When a Ga atom (bonded to 4 O; 3.92 Å from the defect) at an O vacancy holding one H (charge -1; as H on metal; the missing O was bonded to 2 Ga and 2 Zn; nearest metals Zn at 1.9 Å, Ga at 2.1 Å, Ga at 2.1 Å, Zn at 2.2 Å and Zn at 3.2 Å) in a-Ga-Zn-O (cation ratio Ga:Zn = 1:1) is calculated with HSE06 on r²SCAN geometries (remark: such values missed their lab check; a learned potential made the glass; metals trap two of the electrons, and in HSE06 such forms are almost never as stable as charge +1), the quadrupole interaction constant C_Q of the ⁷¹Ga nucleus is 15.5 MHz.
We ran LAK on r²SCAN geometries on a Ga atom (bonded to 4 O at 1.83 to 1.86 Å) (the lower in coupling of 2 such) in InGaZnO4 in the amorphous state (pristine, quenched model 8) (remark: such values missed their lab check; a learned potential made the glass) and found that its quadrupole interaction constant C_Q of the ⁷¹Ga nucleus is 11.8 MHz.
When a Ga atom (bonded to 4 O; 3.52 Å from the defect) at interstitial H (charge -1; as a hydroxyl; nearest metals Ga at 2.6 Å, Ga at 2.6 Å, Ga at 2.8 Å, Ga at 2.9 Å and Ga at 3.1 Å) in amorphous Ga2O3 is calculated with HSE06 on r²SCAN geometries (remark: such values missed their lab check; a learned potential made the glass; metals trap two of the electrons, and in HSE06 such forms are almost never as stable as charge +1; includes a lasting rearrangement of the glass), the quadrupole interaction constant C_Q of the ⁷¹Ga nucleus is -8.8 MHz.
We ran HSE06 on r²SCAN geometries on a Ga atom (bonded to 5 O; to 6 O without the defect; 2.11 Å from the defect) at an O vacancy (charge +2; the missing O was bonded to 1 In and 2 Ga; nearest metals Ga at 2.1 Å, In at 2.4 Å, Ga at 2.5 Å, Ga at 3.2 Å and Ga at 3.4 Å) in amorphous phase of In-Ga-Zn-O with 1:2:1 cation stoichiometry (remark: such values missed their lab check; a learned potential made the glass) and found that its quadrupole interaction constant C_Q of the ⁷¹Ga nucleus is -23.4 MHz.
When a Ga atom (bonded to 4 O; 3.95 Å from the defect) at an O vacancy (charge +2; the missing O was bonded to 2 Ga and 1 Zn; nearest metals Zn at 1.9 Å, Ga at 2.2 Å, Zn at 2.5 Å, Zn at 2.6 Å and Ga at 2.9 Å) in amorphous In-Ga-Zn oxide (In:Ga:Zn = 1:1:2) is calculated with r2SCAN meta-GGA (remark: such values missed their lab check; a learned potential made the glass; includes a lasting rearrangement of the glass), the quadrupole interaction constant C_Q of the ⁷¹Ga nucleus is -9.7 MHz and the EFG asymmetry parameter η is 0.50.
We ran HSE06 on r²SCAN geometries on a Ga atom (bonded to 4 O; 3.15 Å from the defect) at interstitial H (charge -1; as H on metal; nearest metals Ga at 1.5 Å, In at 1.9 Å, In at 3.1 Å, Ga at 3.2 Å and Ga at 3.2 Å) in a-In-Ga-O (cation ratio In:Ga = 1:1) (remark: such values missed their lab check; a learned potential made the glass; usually not the lowest form at this charge; the sign means little, as η is near 1) and found that its quadrupole interaction constant C_Q of the ⁷¹Ga nucleus is -16.6 MHz.
When a Ga atom (bonded to 5 O; to 4 O without the defect; 3.75 Å from the defect) at an O vacancy (charge +2; the missing O was bonded to 2 In and 1 Ga; nearest metals In at 2.2 Å, Ga at 2.9 Å, Zn at 3.2 Å, In at 3.4 Å and Ga at 3.8 Å) in amorphous In-Ga-Zn oxide (In:Ga:Zn = 2:1:1) is calculated with LAK on r²SCAN geometries (remark: such values missed their lab check; a learned potential made the glass; the sign means little, as η is near 1), the quadrupole interaction constant C_Q of the ⁷¹Ga nucleus is -16.3 MHz.
When a Ga atom (bonded to 4 O at 1.82 to 1.92 Å) in amorphous phase of In-Ga-Zn-O with 1:3:2 cation stoichiometry (pristine, quenched model 7) is calculated with HSE06 on r²SCAN geometries (remark: such values missed their lab check; a learned potential made the glass), the quadrupole interaction constant C_Q of the ⁷¹Ga nucleus is 21.4 MHz.
When a Ga atom (bonded to 4 O; 3.02 Å from the defect) at an O vacancy holding one H (charge +1; as H on metal; the missing O was bonded to 2 Ga and 2 Zn; nearest metals Ga at 1.9 Å, Zn at 2.1 Å, Zn at 2.5 Å, Ga at 3.0 Å and Zn at 3.1 Å) in amorphous phase of In-Ga-Zn-O with 1:3:6 cation stoichiometry is calculated with r2SCAN meta-GGA (remark: such values missed their lab check; a learned potential made the glass), the quadrupole interaction constant C_Q of the ⁷¹Ga nucleus is 21.7 MHz and the EFG asymmetry parameter η is 0.62.
When a Ga atom (bonded to 4 O; 2.32 Å from the defect) at an O vacancy holding one H (charge +1; as H on metal; the missing O was bonded to 3 Ga; nearest metals Ga at 2.0 Å, Ga at 2.4 Å, Ga at 2.5 Å, Ga at 3.1 Å and Zn at 3.5 Å) in amorphous Ga-Zn oxide (Ga:Zn = 5:1) is calculated with HSE06 on r²SCAN geometries (remark: such values missed their lab check; a learned potential made the glass), the quadrupole interaction constant C_Q of the ⁷¹Ga nucleus is -31.9 MHz.
We ran LAK on r²SCAN geometries on a Ga atom (bonded to 4 O at 1.82 to 1.89 Å) in a-In-Ga-O (cation ratio In:Ga = 1:2) (pristine, quenched model 1) (remark: such values missed their lab check; a learned potential made the glass; the sign means little, as η is near 1) and found that its quadrupole interaction constant C_Q of the ⁷¹Ga nucleus is -17.2 MHz.
When a Ga atom (bonded to 4 O; 3.07 Å from the defect) at an O vacancy (charge +2; the missing O was bonded to 1 In and 2 Ga; nearest metals Ga at 2.6 Å, In at 2.7 Å, Ga at 3.1 Å, Ga at 3.3 Å and Zn at 3.4 Å) in amorphous In-Ga-Zn oxide (In:Ga:Zn = 1:4:1) is calculated with LAK on r²SCAN geometries (remark: such values missed their lab check; a learned potential made the glass; includes a lasting rearrangement of the glass), the quadrupole interaction constant C_Q of the ⁷¹Ga nucleus is 11.9 MHz.
We ran HSE06 on r²SCAN geometries on a Ga atom (bonded to 4 O; 3.58 Å from the defect) at interstitial H (charge +1; as a hydroxyl; nearest metals Zn at 2.5 Å, Zn at 2.7 Å, Zn at 2.8 Å, In at 2.9 Å and Ga at 3.6 Å) in amorphous In-Ga-Zn oxide (In:Ga:Zn = 4:2:3) (remark: such values missed their lab check; a learned potential made the glass) and found that its quadrupole interaction constant C_Q of the ⁷¹Ga nucleus is 16.8 MHz.
We ran LAK on r²SCAN geometries on a Ga atom (bonded to 4 O; 2.64 Å from the defect) at an O vacancy (charge +2; the missing O was bonded to 3 Ga; nearest metals Ga at 2.4 Å, Ga at 2.5 Å, Ga at 2.6 Å, Ga at 2.8 Å and Zn at 3.0 Å) in a-Ga-Zn-O (cation ratio Ga:Zn = 2:1) (remark: such values missed their lab check; a learned potential made the glass; includes a lasting rearrangement of the glass) and found that its quadrupole interaction constant C_Q of the ⁷¹Ga nucleus is 22.1 MHz.
When a Ga atom (bonded to 4 O; 3.33 Å from the defect) at an O vacancy holding one H (charge -1; as H on metal; the missing O was bonded to 2 In and 2 Zn; nearest metals Zn at 2.0 Å, In at 2.3 Å, In at 2.4 Å, Ga at 2.5 Å and Zn at 2.6 Å) in amorphous phase of In-Ga-Zn-O with 3:1:1 cation stoichiometry is calculated with r2SCAN meta-GGA (remark: such values missed their lab check; a learned potential made the glass; it may ionize in a larger cell; metals trap two of the electrons, and in HSE06 such forms are almost never as stable as charge +1), the quadrupole interaction constant C_Q of the ⁷¹Ga nucleus is -16.3 MHz and the EFG asymmetry parameter η is 0.69.
When a Ga atom (bonded to 4 O; 3.18 Å from the defect) at interstitial H (charge -1; as a hydroxyl; nearest metals Ga at 2.7 Å, Zn at 2.7 Å, In at 2.9 Å, In at 2.9 Å and In at 3.1 Å) in amorphous phase of In-Ga-Zn-O with 2:2:1 cation stoichiometry is calculated with r2SCAN meta-GGA (remark: such values missed their lab check; a learned potential made the glass; metals trap two of the electrons, and in HSE06 such forms are almost never as stable as charge +1), the quadrupole interaction constant C_Q of the ⁷¹Ga nucleus is -12.1 MHz and the EFG asymmetry parameter η is 0.49.
We ran LAK on r²SCAN geometries on a Ga atom (bonded to 4 O at 1.81 to 1.87 Å) in amorphous phase of In-Ga-Zn-O with 1:1:4 cation stoichiometry (pristine, quenched model 1) (remark: such values missed their lab check; a learned potential made the glass; the sign means little, as η is near 1) and found that its quadrupole interaction constant C_Q of the ⁷¹Ga nucleus is 13.0 MHz.
When a Ga atom (bonded to 4 O; 2.29 Å from the defect) at interstitial H (charge +1; as a hydroxyl; nearest metals Ga at 2.3 Å, Ga at 2.5 Å, Zn at 2.7 Å, Ga at 3.3 Å and In at 3.3 Å) in amorphous phase of In-Ga-Zn-O with 2:1:2 cation stoichiometry is calculated with r2SCAN meta-GGA (remark: such values missed their lab check; a learned potential made the glass; includes a lasting rearrangement of the glass), the quadrupole interaction constant C_Q of the ⁷¹Ga nucleus is 20.5 MHz and the EFG asymmetry parameter η is 0.69.
When a Ga atom (bonded to 4 O; 2.20 Å from the defect) at an O vacancy holding two H (charge +2; as one H on metal and a hydroxyl; the missing O was bonded to 1 In and 2 Ga; nearest metals Ga at 1.7 Å, Ga at 2.2 Å, In at 2.4 Å, In at 3.2 Å and Ga at 3.4 Å) in a-In-Ga-O (cation ratio In:Ga = 3:1) is calculated with HSE06 on r²SCAN geometries (remark: such values missed their lab check; a learned potential made the glass; includes a lasting rearrangement of the glass), the quadrupole interaction constant C_Q of the ⁷¹Ga nucleus is 37.7 MHz.
We ran r2SCAN meta-GGA on a Ga atom (bonded to 5 O; 3.00 Å from the defect) at interstitial H (charge -1; as a hydroxyl; nearest metals Zn at 2.4 Å, Ga at 2.5 Å, In at 2.7 Å, In at 2.7 Å and In at 2.7 Å) in amorphous phase of In-Ga-Zn-O with 2:1:3 cation stoichiometry (remark: such values missed their lab check; a learned potential made the glass; metals trap two of the electrons, and in HSE06 such forms are almost never as stable as charge +1; includes a lasting rearrangement of the glass) and found that its quadrupole interaction constant C_Q of the ⁷¹Ga nucleus is -15.3 MHz and its EFG asymmetry parameter η is 0.50.